First-principles data

crystal; symmetry; case; theory; remark; calculated band gap [eV]; expt.
Ta2Mo3; P4/mmm; (110) surface, 9.0 Å film; HSE12s; -; 0.00; -
strontium peroxide; No. 63; -; r2SCAN; -; 3.00; -
Zr4CoPt; I422; (100) surface, 13.0 Å film; PBEsol; -; 0.00; -
WMo3Sb6; No. 8; -; SOGGA; -; 0.00; -
TiCrSiN; No. 160; (11-20) surface plane, 4.3 Å film; PBEsol+DMFT; -; 0.00; -
Zr2O; P-3m1; -; r2SCAN+rVV10; -; 0.00; -
SnBeSb2; -; slab cut parallel to the (110) plane, about 11 Å thick (on the ordered crystal's own axes), with P for the outermost Sb; HISS; -; 0.58; -
Co4La2SiGeN2; No. 38; -; LDA; -; 0.00; -
MgPtIn; -; (100) film, about 14 Å thick, with Ga for the outermost In; BEEF-vdW; -; 0.00; -
WNbTaHfC4; No. 8; -; vdW-DF-cx; -; 0.00; -
CoMnTe2; No. 115; -; HSE06; doubtful; 0.25; -
KICl2; C2/c; (001) surface, 13.0 Å film; HSE06; -; 3.52; -
FeSi2; P4/mmm; (110) surface, 5.7 Å film; optB86b-vdW; -; 0.00; bulk FeSi2 (Cmce): band gap = 0.87 eV (direct, optical absorption)
PoBiBr; No. 156; -; HISS+SOC; -; 0.18; -
LaCN2F; No. 11; -; HSE06; -; 4.22; -
Co2TiSc; -; slab cut parallel to the (110) plane, about 8 Å thick, with Lu for the outermost Sc; HSE06; -; 0.00; -
CdCsAs; No. 129; -; MS1; -; 0.34; -
SnV; No. 191; -; SCAN+rVV10; -; 0.00; -
In5ZnRh2; No. 84; (001) surface plane, 7.1 Å film; vdW-DF3-opt2; -; 0.00; -
AgScSrTe3; No. 63; -; PBE0; -; 1.74; -
FeLa; No. 166; (11-20) surface plane, 5.9 Å film; HSE06; -; 0.00; -
Na2Li2IrO4; C2/m; -; r2SCAN; -; 0.00; -
Ni8Co4Fe; No. 12; (100) surface plane, 11.6 Å film; BEEF-vdW; -; 0.00; -
GeAs2Te4; C2/m; -; HSE06; -; 0.45; -
SnGe3; R-3; (10-10) surface, 9.0 Å film; HSE06; -; 0.00; -
MgCs2Br2Cl2; No. 139; -; HSE06; -; 5.45; -
Cr2LaGe2C; No. 123; -; HSE06; -; 0.00; -
InScSe2; No. 166; -; HSE06; -; 0.54; -
ScRbCs2F6; No. 225; (110) surface plane, 6.6 Å film; HISS+SOC; -; 7.95; -
SnIrNp; No. 189; (10-10) surface plane, 12.6 Å film; optPBE-vdW; -; 0.00; -
YScPd2; P4/mmm; (110) surface, 4.7 Å film; PBEsol; -; 0.00; -
GaV6N; No. 148; -; PBEsol+DMFT; -; 0.00; -